Computed values

[optB88-vdW//rev-vdW-DF2] CH3CH(CH2)CH3 ligand detachment from Ir(CH3CH(CH2)CH3)(CO)3* to give Ir(CO)3* and CH3CH(CH2)CH3* on the Al/Ir termination of IrAl(110) (remark: the same calculation in rev-vdW-DF2 missed its lab check; a lower path, on which other bonds change too, may exist): forward activation barrier from the adsorbed reactant = 1.44 eV
[r2SCAN+rVV10//rev-vdW-DF2] cyclo[CH2CH2CH2CH2CHCH]_ads → cyclo[CH2CH2CH2CHCHCH]_ads + H_ads at the ruthenium (10-15) surface (remark: the same calculation in rev-vdW-DF2 missed its lab check): forward activation barrier from the adsorbed reactant = 0.01 eV, E_TS relative to the gas-phase reactant = -2.18 eV
[RPBE//rev-vdW-DF2] SiH3I* → SiH2I* + H* on the Si/Ti-terminated C54-TiSi2(131) surface (lattice parameters a < b < c) (remark: it probably has a faster way to split): forward activation barrier from the adsorbed reactant = 0.01 eV, E_TS relative to the gas-phase reactant = -0.78 eV
[RPBE//rev-vdW-DF2] reaction Mo((CH3)3CN)(N(CH3)2)* → Mo((CH3)3CN)* + N(CH3)2* on Mo(110): forward activation barrier from the adsorbed reactant = 0.73 eV
[rev-vdW-DF2] splitting of surface-bound MoOBr into surface-bound MoO and one bromine adatom on the (001) face of beta-Mo2N terminated by molybdenum and nitrogen (remark: this method missed its lab check; the saddle has no imaginary mode on a rigid slab): forward activation barrier from the adsorbed reactant = 0.74 eV
[RPBE//rev-vdW-DF2] the reaction SiClOC(CH3)(CHC(CH3)(O))* → SiOC(CH3)(CHC(CH3)(O))* + Cl* on Si-terminated PtSi(011) (axes b < a < c): forward activation barrier from the adsorbed reactant = 0.54 eV
[rev-vdW-DF2] the reaction CH2* → CH* + H* on Si-terminated NbSi2(10-12) (remark: this method missed its lab check): forward activation barrier from the adsorbed reactant = 0.54 eV
[rev-vdW-DF2] CH3CCH3(ads) → CH3CCH2(ads) + H(ads) on NiSi(111) with mixed Ni/Si termination (remark: this method missed its lab check): forward activation barrier from the adsorbed reactant = 0.94 eV
[RPBE//rev-vdW-DF2] the reaction Al(CH3)Cl2* → Al(CH3)Cl* + Cl* on Al-terminated γ-TiAl(110): forward activation barrier from the adsorbed reactant = 0.24 eV, E_TS relative to the gas-phase reactant = -0.72 eV
[RPBE//rev-vdW-DF2] surface reaction CH3NC(CH3)(O)NCH3_ads → CH3NC(CH3)(O)NCH2_ads + H_ads on single-crystal Co(0001): forward activation barrier from the adsorbed reactant = 0.70 eV
[RPBE//rev-vdW-DF2] *SiHN(C(CH3)(NCH3))(CH3) → *SiN(C(CH3)(NCH3))(CH3) + *H on δ-Ni2Si(100) (Ni-term., b < a < c) (remark: the surface itself rearranges; the top lies below the separated reactants or products): forward activation barrier from the adsorbed reactant = -0.14 eV
[RPBE//rev-vdW-DF2] CO_ad → C_ad + O_ad on Co/Si-terminated CoSi2(110) (remark: a much lower path may exist): forward activation barrier from the adsorbed reactant = 2.39 eV, E_TS relative to the gas-phase reactant = 1.00 eV